When acetic acid adsorbed on Si(100)-(2×1), with one H on each dimer atom (coverage 0.85 per nm², reacted: 1 of its O on 1 Si, 1 of its C on 1 Si, inserted into a surface bond, and in the surface 1 Si-Si bond opened) is calculated with rev-vdW-DF2//r2SCAN+rVV10 (remark: not checked against measurements; other products may be lower), the reactive adsorption energy relative to the gas-phase molecule (negative = exothermic) is -0.58 eV.

When atomic O adsorbed on α-quartz SiO2(10-10) with 7.6 vicinal silanols per nm² (coverage 0.76 per nm², reacted: O2H (with OH from the surface, on Si)) is calculated with HSE06-D3//r2SCAN+rVV10 (remark: the same calculation in r2SCAN+rVV10 missed its lab check; other products may be lower), the reactive adsorption energy relative to the gas-phase molecule (negative = exothermic) is -1.42 eV.

We ran RPBE-D3//r2SCAN+rVV10 on Zr(NMe2)4 adsorbed on bare rutile TiO2(110) (coverage 0.87 per nm², reacted: split into ZrC6H18N3 (on O and Ti) and C2H6N (on Ti), 1 Zr-N bond opened) (remark: not checked against measurements; depends on the slab's thickness; other products may be lower) and found that its reactive adsorption energy relative to the gas-phase molecule (negative = exothermic) is -3.53 eV.

When the WCl<sub>6</sub> adsorption complex on clean W(110) (coverage 0.88 per nm², reacted: split into WCl4 (on W) and 2 × Cl (on W), 2 W-Cl bonds opened) is calculated with rev-vdW-DF2 (remark: the same calculation in r2SCAN+rVV10 missed its lab check), the reactive adsorption energy relative to the gas-phase molecule (negative = exothermic) is -7.97 eV.

We ran rev-vdW-DF2//r2SCAN+rVV10 on acetic acid adsorbed on bare monoclinic HfO2(-111) (coverage 0.76 per nm², reacted: split into C2H3O2 (on Hf) and H (on O), 1 O-H bond opened) (remark: other products may be lower) and found that its reactive adsorption energy relative to the gas-phase molecule (negative = exothermic) is -2.60 eV.

When MgCp2 adsorbed on bare amorphous InGaZnO4 (coverage 0.86 per nm², reacted: split into MgC5H5 (on O and Zn) and C5H5 (on In), 5 Mg-C bonds opened) is calculated with ωB97M-V//r2SCAN+rVV10 (remark: not checked against measurements; one small patch, and a learned potential made the glass; other products may be lower), the reactive adsorption energy relative to the gas-phase molecule (negative = exothermic) is -3.20 eV.

When HCl adsorbed on bare AlN(10-10) (coverage 1.08 per nm², reacted: split into Cl (on Al) and H (on N), 1 Cl-H bond opened) is calculated with RPBE-D3//r2SCAN+rVV10 (remark: not checked against measurements), the reactive adsorption energy relative to the gas-phase molecule (negative = exothermic) is -3.26 eV.

When HF adsorbed on bare α-Al2O3(1-102) (coverage 0.82 per nm², reacted: split into F (on Al) and H (on O), 1 F-H bond opened) is calculated with RPBE-D3//r2SCAN+rVV10 (remark: not checked against measurements), the reactive adsorption energy relative to the gas-phase molecule (negative = exothermic) is -2.01 eV.